Simulation summary

| Crystal | System | Method | Remark | Result |
|---|---|---|---|---|
| CpIr(C2H4)2/SiH$_{2}$I$_{2}$ thermal ALD process for IrSi on Si-terminated IrSi(011) (b < a < c) | doses: 10 Pa for 2 s then 100 Pa for 10 s, with 5 s purges | a mean-field microkinetic model on optB88-vdW//rev-vdW-DF2 (worse than guessing on published processes) | this model missed its lab check; growth from the precursor alone may be false; the model has no sink for the precursor's carbon, so any that stays limits growth; some by-products' volatility is assumed; self-limited growth, off the film's composition | net Ir growth per cycle at 400 °C 6.6 atoms/nm²; net Si growth per cycle at 400 °C 11 atoms/nm² |
| thermal ALD Ir on Ir(111), pulse sequence IrCl(CO)$_{3}$ → NH$_{3}$ → H$_{2}$ | doses: 10 Pa for 2 s then 100 Pa for 10 s then 100 Pa for 10 s, with 5 s purges | a mean-field microkinetic model on r2SCAN+rVV10//rev-vdW-DF2 (worse than guessing on published processes) | this model missed its lab check; the model has no sink for the precursor's carbon, so any that stays limits growth; no growth of Ir; that may be false, as this functional puts deposition too far uphill | net Ir growth per cycle at 100 °C 0.060 atoms/nm² |